Calculated properties

Ta5Pd2 (I4/mmm), +1.6% biaxial strain in the (001) plane by EAM (force field) => energy relative to the unstrained cell 4.408 meV/atom, mean in-plane stress, positive in tension 2.559 GPa
AlB₂P₃ (P3m1), uniaxial [0001] strain of -0.75% by DFT-PBEsol => energy relative to the unstrained cell 0.777 meV/atom, uniaxial stress, positive in tension -2.319 GPa
NaLiZrSe3 (C2/m), -1.6% biaxial strain in the (001) plane by DFT-PBEsol => energy relative to the unstrained cell 3.252 meV/atom, mean in-plane stress, positive in tension -1.530 GPa
AlBAs2 (P-4m2), -3% biaxial strain in the (100) plane, other dimensions held by DFT-PBEsol => energy relative to the unstrained cell 26.81 meV/atom, mean in-plane stress, positive in tension -8.387 GPa
orthorhombic SrCuO₂, -3% biaxial strain parallel to (010) by WC => energy relative to the unstrained cell 14.88 meV/atom, mean in-plane stress, positive in tension -5.948 GPa
BaSr₃Ni₄Si₄ (I4mm), +2.25% biaxial strain parallel to (100) by optPBE-vdW (remark: doubtful) => energy relative to the unstrained cell 4.413 meV/atom
Ag₄SnSb (P4/mmm), +1% biaxial strain parallel to (110) by DFT-HSE06 (remark: doubtful: the k-mesh, or the interpolation on it, may be too coarse) => energy relative to the unstrained cell 0.104 meV/atom, mean in-plane stress, positive in tension 0.076 GPa
InAlN₂ (Pmc2₁), -2.4% biaxial strain parallel to (010) by r2SCAN-L => energy relative to the unstrained cell 15.26 meV/atom, mean in-plane stress, positive in tension -7.678 GPa